an extra Be atom in amorphous W64B20N16, relaxed from the largest voids, mean over sites by r2SCAN (remark: not checked against measurements; a learned potential made the glass) -> E_sol (ref. bulk Be) -0.30 eV
zinc-blende indium(III) phosphide (F-43m, cubic), Ni substitutional on In (Ni_In), 1 × 10^20 defects per cm^3, each with charge -1 and 2 unpaired electrons, no phonon scattering by free carriers by r2SCAN + T-matrix and Boltzmann transport (remark: this method missed its lab check on dopants that give free carriers; leaves out scattering by the defect's spin or reorientation) -> mean phonon-defect scattering rate τ⁻¹ at 0.5 THz from the mass perturbation V_M alone 0.012 ns⁻¹, mean phonon-defect scattering rate τ⁻¹ at 1 THz from the mass perturbation V_M alone 0.24 ns⁻¹, mean phonon-defect scattering rate τ⁻¹ at 1.5 THz from the mass perturbation V_M alone 1.9 ns⁻¹, mean phonon-defect scattering rate τ⁻¹ at 2 THz from the mass perturbation V_M alone 12 ns⁻¹, mean phonon-defect scattering rate τ⁻¹ at 3 THz from the mass perturbation V_M alone 64 ns⁻¹
transition state (TS) of MoBr₄ + SiH₃N(CH₃)₂ → Mo(N(CH₃)₂)Br₃ + SiH₃Br, a gas-phase ligand exchange, triplet PES by ωB97X-D3(BJ) -> absolute frequency of the imaginary mode 103 1/cm, sum of Hirshfeld charges on the atoms of the first reactant -0.03 e, net spin population on the first reactant fragment 1.92
In₂O₃ (amorphous), O atom (of a hydroxyl; neighbours In at 2.22 Å (which has 6 O), In at 2.25 Å (6 O), In at 2.27 Å (6 O); H at 0.985 Å; 0.98 Å from the defect) at interstitial H (charge +1; as a hydroxyl; nearest metals In at 2.4 Å, In at 2.7 Å, In at 2.8 Å, In at 2.9 Å and In at 3.7 Å) by r2SCAN ΔSCF (remark: a learned potential made the glass; without the cell's charged background, about 0.2 eV higher per unit of positive charge) -> E_B(O 1s) − ⟨E_B(O 1s, defect-free film)⟩ 1.65 eV
C-type dysprosia, Ce substitutional on Dy (Ce_Dy), Wyckoff 8a site, 6-fold coordinated by O, mean neighbour distance 2.28 Å by r2SCAN with HSE06 band edges (remark: not checked against measurements) -> zero-phonon line (ZPL) for hole capture at q = 0 3.42 eV, lattice relaxation energy for hole capture by the 0 charge state 1.08 eV, average phonon energy for hole capture in charge state 0 62 meV, S (Huang–Rhys, lower bound) for h⁺ capture at q = 0 17.5, classical barrier ΔE_b for non-radiative hole capture in the 0 charge state 1.27 eV, free-to-bound emission linewidth at 300 K (hole capture in charge state 0) 0.67 eV
reconstructed bare β-Si₃N₄(0001), recoil ejection of Si from the surface, 17.81 eV primary knock-on atom Si, 0.66 Å deeper than the outermost atom, 3 Si–N bonds to the slab, directed along the normal toward vacuum, 1.50 nm² cell, 0 K, one simulation by r2SCAN molecular dynamics -> ΔE_pot at 4.96 fs 1.85 eV, ΔE_pot at 10.27 fs 3.32 eV, ΔE_pot at 14.92 fs 4.74 eV, ΔE_pot at 20.92 fs 6.73 eV, ΔE_pot at 27.77 fs 9.02 eV, ΔE_pot at 34.46 fs 10.54 eV
clean hexagonal La₂O₃(0001) surface after substitution of 1.7 O nm⁻² by 2 Br each, reaction O(surface) + 2 HBr(g) → 2 Br(surface) + H2O(g), surface unit cell of 1.20 nm² by rev-vdW-DF2//r2SCAN+rVV10 (remark: not checked against measurements) -> average reaction energy from zero to this coverage -2.45 eV, average reaction energy from 0.8 per nm² to this coverage -2.48 eV
third transition state in the aqueous cleavage of the Ti-O bond of Ti(OH)3-OTi(OH)3 (a cluster model of TiO2) by HO2⁻ (keeping its O-O bond), 3 further explicit waters, etchant at 1 mol/L, a path on which the metal first binds the new group; at this point: H transfer by ωB97M-V/SMD//B3LYP-D4 -> Wiberg bond index of the Ti–O bond to the leaving group 1.23, charge of the central Ti in Knizia's intrinsic atomic orbital scheme 1.43 e, IAO partial charge of the leaving oxygen atom -0.76 e
polar orthorhombic (Pca21) ZrO2 with Ce on 12.5% of the cation sites, clamped to the polar phase's (111) plane at 0% biaxial strain, in its own lowest orientation, one quasi-random Zr28Ce4O64 cell by r2SCAN+rVV10 (remark: not checked against measurements) -> total energy difference with respect to the Pca2_1 ferroelectric film 0.0 meV per formula unit
individual Hf atom on the (111) surface of Ag by transition-state theory on r2SCAN+rVV10 (remark: this method missed its lab check on barriers; functionals disagree on its spin; the prefactor is assumed, and may be tenfold off; only a scale, as the barrier is under 3 kT) -> Γ_hop per path in the easiest direction at 25 °C 4e+12 s⁻¹, Γ_hop per path in the easiest direction at 100 °C 5.5e+12 s⁻¹, Γ_hop per path in the easiest direction at 250 °C 8.5e+12 s⁻¹, Γ_hop per path in the easiest direction at 400 °C 1.2e+13 s⁻¹
interstitial O near the interface of amorphous HfO2 on amorphous InGa3Zn2O8, 2.5 Å into the amorphous HfO2 from interface 1, bonded to 2 Hf + 1 O at charge +2, bonded to 3 Hf + 1 Zn at charge -2 by TASK (remark: one site in one model; a metastable level in HSE06; the defect moves or rebonds away from this site; the same calculation in HSE06 missed its lab check) -> trap energy E_T − E_V for the 0/-1 transition, with respect to the a-InGa₃Zn₂O₈ valence band 1.82 eV
titanium disilicide (Fddd, orthorhombic), C54 structure, b < a < c, uniaxial strain perpendicular to (010), in-plane lattice parameters fixed by r2SCAN (remark: past the first instability in r2SCAN) -> strain energy at 18% tensile strain 305.3 meV atom⁻¹, strain energy at 19.4% tensile strain 340.9 meV atom⁻¹, strain energy at 21% tensile strain 382.8 meV atom⁻¹, strain energy at 24% tensile strain 458.8 meV atom⁻¹
the gas-phase silylation Sc(Me-amd)Cp2 + Si2H6 → Sc(SiH3)Cp2 + SiH3N(C(CH3)(NCH3))(CH3), Me-amd: N,N'-dimethylacetamidinate by r2SCAN-D4//ωB97X-D3(BJ) (remark: not checked against measurements; the saddle lies below the separated products; part of the path wasn't followed, so the barrier may be higher) -> activation enthalpy at 298 K relative to the separated reactants on the singlet surface 86.9 kJ mol⁻¹
(10-14) surface of NiCl₂, ligand transfer Cl* + Hdmae → dmae* + HCl (dmae = 2-dimethylaminoethoxide), which hands dmae to a top Ni atom (originally bonded to 5 Cl), surface unit cell of 1.44 nm² by rev-vdW-DF2//r2SCAN+rVV10 (remark: r2SCAN+rVV10 missed its lab check on barriers; a higher saddle may lie on the way; a lower path may exist; the barrier may be largely the molecule's release from another site) -> activation energy from the adsorbed state 1.51 eV, transition-state energy relative to the separated reactants 0.19 eV, reverse barrier from the adsorbed products 0.77 eV
h-BN (P63/mmc), Mg on B's site next to a vacancy of N, at the measured lattice, charge -1, spin 1/2, about Cs symmetry, nucleus: B with 2 N at 1.46 to 1.55 Å, with the most spin, mean of 2 alike by HSE06 -> ¹¹B nuclear quadrupole coupling eQV_zz/h 2.06 MHz, asymmetry parameter of the electric-field-gradient (EFG) tensor 0.33, atomic spin population (Voronoi partitioning) 0.285 electrons, PAW-sphere s spin population of the atom 0.009 electrons, spin-up minus spin-down p occupation in the atom's PAW sphere 0.117 electrons
In-Zn-O in the amorphous phase (In:Zn at. ratio 1:3), O atom (bonded to 1 In and 3 Zn; 3.50 Å from the defect) at an O vacancy (charge 0; the missing O was bonded to 1 In and 3 Zn; nearest metals In at 1.7 Å, Zn at 1.8 Å, Zn at 2.1 Å, Zn at 2.5 Å and In at 3.3 Å) by r2SCAN (remark: not checked against measurements; a learned potential made the glass; it may ionize in a larger cell; with the core hole its sign may differ) -> ΔE_B(O 1s, initial state) with respect to the pristine-film O average 0.19 eV, initial-state O 1s core-level shift (CLS) from the same atom's binding energy in the pristine structure 0.10 eV
Ge(111) surface with H termination, reaction GaCl3(g) + H* → GaCl2* + HCl(g) (exchange with a surface group; the two bonds swap partners) at a surface Ge atom, surface cell area 1.25 nm² by r2SCAN+rVV10 -> transition-state interatomic distance of the Ga–Ge bond made in the reaction 2.60 Å, transition-state interatomic distance of the Cl–H bond made in the reaction 1.65 Å, R(Ge-H) in the transition-state geometry, bond broken 1.90 Å, R(Ga-Cl) in the transition-state geometry, bond broken 2.39 Å, lower limit of the transition-state imaginary frequency 778 1/cm
second transition state in the aqueous cleavage of the Ge-Ge bond of Ge(OGeH3)2(GeH3)-GeH3 (a cluster model of germanium under its native oxide) by HF2⁻, 3 further explicit waters, etchant at 1 mol/L, direct path with no adduct; at this point: Ge-F forms and H transfer by B3LYP-D4/C-PCM -> interatomic distance r(Ge-Ge) for the bond to the departing group 5.404 Å, imaginary-mode frequency ν_i (magnitude) 132 1/cm, interatomic distance r(Ge-F) for the developing bond 2.467 Å, forming bond–leaving group bond angle 82 °
CaF2 (Fm-3m), vacancy of Ca next to interstitial F, in its lowest form at each charge by HSE06 (remark: the supercell may bias an open shell's anisotropy; not checked against measurements) -> lowest eigenvalue of the elastic dipole tensor in charge state -2, with the Fermi level at the VBM (positive for lattice expansion) 9.8 eV, P_2 (principal elastic dipole components ordered P_1 ≤ P_2 ≤ P_3, positive = expansive), q = -2, E_F = E_VBM 13.4 eV, largest eigenvalue of the defect force-dipole tensor at charge -2, with the Fermi level at the valence band edge (positive when the defect expands the lattice) 13.4 eV
In-Ga-O in the amorphous phase (In:Ga at. ratio 1:5), In atom (bonded to 6 O; 3.53 Å from the defect) at an O vacancy (charge 0; the missing O was bonded to 3 Ga; nearest metals Ga at 1.4 Å, Ga at 1.8 Å, Ga at 2.2 Å, Ga at 3.4 Å and Ga at 3.4 Å) by LAK on r2SCAN geometries (remark: such values missed their lab check, which had only other elements; a learned potential made the glass) -> ¹¹⁵In NMR quadrupolar coupling parameter C_Q 236 MHz
silicon nitride wet-etch step in which aqueous H₃O⁺ breaks the Si-N bond of the model cluster SiF₃-NHSiH₃ by acid hydrolysis, with 6 extra explicit water molecules and 1 M etchant, via an associative route by LC-ωPBE-D3(BJ)/SMD//B3LYP-D4 (remark: this method missed its lab check) -> Gibbs free energy of the third intermediate (adduct) relative to the separated reactants at 25 °C -7.6 kJ mol⁻¹, Gibbs free energy change from the separated reactants to the product complex at 25 °C -38.3 kJ mol⁻¹
Ru/o-Hf₀.₅Zr₀.₅O₂/Ru stack in short circuit ((111)-oriented Pca2_1 film, (0001)-oriented metal), 6 cation planes, ordered alloy film, hcp Ru strained in-plane to the film, monodomain with abrupt interfaces, P from cubic fluorite, top electrode's first atomic layer swapped entirely for W, down-polarized (away from the top interface) by TASK on r2SCAN+rVV10 geometries (remark: the same calculation in HSE06 missed its lab check) -> n-type Schottky barrier with polarisation pointing away from the interface 1.87 eV, electron barrier Φ_e at the interface with positive bound polarization charge 2.42 eV, E_F − E_V at the interface that the polarisation points away from 3.43 eV, hole barrier height for polarization directed toward the interface 2.88 eV
3R-molybdenum disulphide (R3m, rhombohedral), Ce substitutional on Mo (Ce_Mo), chemical potentials referenced to the elemental phases by HSE06 (remark: a hybrid suits this metal reservoir poorly; not checked against measurements) -> defect formation energy at mid-gap -0.27 eV, favored charge state for the Fermi level at the gap center -2 e, ΔE_f(q = -1) with the Fermi energy at the VBM 0.71 eV, ΔE_f(q = -2) with the Fermi energy at the VBM 1.03 eV
monoclinic gallium(III) oxide, defect pair of a S substitutional on O and a C substitutional on O (S_O–C_O), charge +1, spin 1/2, on the O site with 3 Ga at a mean 1.91 Å and the O site with 3 Ga at a mean 1.91 Å, about C1 symmetry, nucleus: Ga with 5 O at 1.92 to 2.09 Å and 1 S at 2.35 Å, 3.32 Å from the atom with the most spin by DD-PBE0 on HSE06 geometries (remark: this charge is never the stable one) -> ⁶⁹Ga quadrupole coupling constant 7.30 MHz, atomic spin population (Voronoi partitioning) 0.011 electrons